[r²SCAN+D3(BJ)-ATM] BiSF (No. 62), neutral vacancy on the F sublattice, 24-atom cell, from the pure elements: formation enthalpy = 4.52 eV
[HSE06] Y6GaTe5 (yttrium gallium telluride) (No. 12), neutral vacancy on the Te sublattice (site 2 of 3), 36-atom cell, from the pure elements (remark: doubtful: it includes the strain energy of another functional's geometry): formation enthalpy = 4.04 eV
[rVV10] WMo3Se8 (tungsten molybdenum selenide) (No. 44), neutral W on the Mo site (site 2 of 2), 24-atom cell, from the pure elements: formation enthalpy = 0.39 eV
[r2SCAN] NaCuZr2F11 (P-1), neutral Ar interstitial, 30-atom cell, from the pure elements: formation enthalpy = 1.56 eV
[r²SCAN+rVV10] Fe5Co3 intermetallic (No. 123), neutral Fe on the Co site (site 2 of 2), 32-atom cell, Fe-rich (remark: doubtful: it includes the strain energy of another functional's geometry): formation enthalpy = -0.06 eV
[HSE06] Ga7AlN6P2 (No. 8), neutral Al on the Ga site (site 6 of 7), 32-atom cell, from the pure elements (remark: doubtful: it includes the strain energy of another functional's geometry): formation enthalpy = -1.17 eV
[r²SCAN+D3(BJ)] TiPt4Se10 (titanium platinum selenide) (No. 164), neutral native Pt interstitial, 45-atom cell, from the pure elements: formation enthalpy = 0.82 eV
[PBEsol] ScMo3Fe8 intermetallic (No. 156), neutral vacancy on the Mo sublattice (next to 12 Fe and 4 Mo), 36-atom cell, from the pure elements (remark: doubtful): formation enthalpy = 3.27 eV
[PET-OMat-S (machine-learned potential)] In4Sn5 intermetallic (No. 139), neutral vacancy on the Sn sublattice (next to 6 In and 6 Sn), 27-atom cell, In-rich: formation enthalpy = 0.25 eV
[r²SCAN+rVV10] CsKIn2I4 (P2/m), neutral Cs vacancy, 32-atom cell, from the pure elements (remark: doubtful: it includes the strain energy of another functional's geometry): formation enthalpy = 3.52 eV
[HSE06] Mg3BN3 (P4/mmm), neutral B interstitial, 56-atom cell, from the pure elements (remark: doubtful: it includes the strain energy of another functional's geometry): formation enthalpy = 1.86 eV
[PET-MAD-S 1.6 (machine-learned potential)] zinc-blende ZnPo, neutral vacancy on the Zn sublattice, 32-atom cell, Po-rich: formation enthalpy = 1.07 eV
[SG4] In5AlN3P3 (No. 156), neutral In on the P site (site 3 of 3), 36-atom cell, from the pure elements (remark: doubtful: it includes the strain energy of another functional's geometry): formation enthalpy = 3.43 eV
[rev-vdW-DF2] Sr3Sb2S4Te2 (No. 166), neutral native Te interstitial, 33-atom cell, from the pure elements (remark: doubtful: it relaxed to a cell whose proportions differ from the given one's by over 8%): formation enthalpy = 2.08 eV
[PBEsol] BeGaAlTe4 (beryllium gallium aluminum telluride) (No. 82), neutral vacancy on the Te sublattice, 35-atom cell, from the pure elements: formation enthalpy = 2.27 eV
[rev-vdW-DF2] Mg3IrCu2 intermetallic (No. 164), neutral vacancy on the Mg sublattice (next to 7 Cu, 1 Ir and 6 Mg), 48-atom cell, from the pure elements (remark: doubtful: it includes the strain energy of another functional's geometry): formation enthalpy = 1.32 eV